Calculated properties

α-cristobalite SiO2(101) with 4.9 single silanols per nm², band of the Mo-O stretch of O bonded to Mo (one mode per cell) at the reacting site after the step O-H* + MoOCl4 → O-MoOCl3* + HCl, 1.6 nm² cell / rev-vdW-DF2 (remark: not checked against measurements; the product may have lower forms) / infrared intensity per cell for polarization perpendicular to the surface 9.3 km/mol
H-terminated Si(100)-(2×1) (one H per dimer atom), band of the bend of CH bonded to two C and Ru (mixed with the C-C stretch of CH bonded to two C and Ru; the 3rd highest in wavenumber of 5 such; 3 modes per cell) at the reacting site after the step Si-H* + Ru(EtCp)(dmpd) → Si-Ru(EtCp)* + Hdmpd (dmpd = 2,4-dimethylpentadienyl), 1.2 nm² cell / r²SCAN+rVV10 (remark: not checked against measurements; the product may have lower forms) / infrared intensity per cell for polarization perpendicular to the surface 10 km/mol
β-Si$_3$N$_4$(0001) with 6.0 NH$_2$/nm² and 6.0 NH/nm², band of the antisymmetric N-H stretch of NH2 bonded to Hf (the higher in wavenumber of 2 such; one mode per cell) at the reacting site after the step N-HfCl2(NH2)* + NH3 → N-HfCl(NH2)2* + HCl (earlier: HfCl4 binds at N-H and loses Cl as HCl, then NH3 replaces the grafted group's Cl with NH2, releasing HCl), 1.5 nm² cell / PBEsol (remark: not checked against measurements; the product may have lower forms) / infrared intensity per cell for polarization perpendicular to the surface 1.8 km/mol